With DFT (PBEsol), we obtain for TaW3Ag in Cm, No. 8 (at 7.5 gigapascals) a density of states within about 0.2 eV of the Fermi level of 0.613 states/eV per atom.

With PW91, we obtain for Nb3Ta3PtAl in R3, No. 146 a density of states within about 0.2 eV of the Fermi level of 1.333 states/eV per atom.

Calculations on SrCu2N2 in P2/m, No. 10 with DFT (PBEsol) yield a density of states within about 0.2 eV of the Fermi level of 0.698 states/eV per atom.

Calculations on NiAs-type IrSn with DFT (PBE) yield a density of states within about 0.2 eV of the Fermi level of 0.402 states/eV per atom and a mean Fermi velocity of 7.626 10⁵ m/s.

Calculations on NbZrC2 in P4/mmm, No. 123 (at the lattice parameters of HfZrC2) with DFT-LDA yield a density of states within about 0.2 eV of the Fermi level of 0.329 states/eV per atom.

With DFT (r2SCAN), we obtain for Ru5Ni in P-6m2 a density of states within about 0.2 eV of the Fermi level of 0.896 states/eV per atom.

Calculations on RuNi2Al6 in P-3m1, No. 164 with DFT (PBEsol) yield a density of states within about 0.2 eV of the Fermi level of 0.494 states/eV per atom.

With DFT-LDA, we obtain for rock-salt LaP in Fm-3m, No. 225 (remark: doubtful) a density of states within about 0.2 eV of the Fermi level of 0.116 states/eV per atom.

Calculations on Cu5NiSn2 in Pm (+1.6% uniaxial strain along [001], other dimensions held) with DFT (PBE) yield a density of states within about 0.2 eV of the Fermi level of 0.356 states/eV per atom.

With DFT (r2SCAN), we obtain for corundum-type Ti2O3 (at the lattice parameters of Fe2O3) (remark: doubtful) a density of states within about 0.2 eV of the Fermi level of 0.293 states/eV per atom.

Calculations on HfSeTe in P-6m2, No. 187 with PBE+D3(BJ) yield a density of states within about 0.2 eV of the Fermi level of 0.347 states/eV per atom.

With PW91, we obtain for alpha-Ta2C ((0001) biaxial strain, ε = -2%) a density of states within about 0.2 eV of the Fermi level of 0.225 states/eV per atom, an energy relative to the unstrained cell of 20.07 meV/atom and a mean in-plane stress, positive in tension of -11.93 GPa.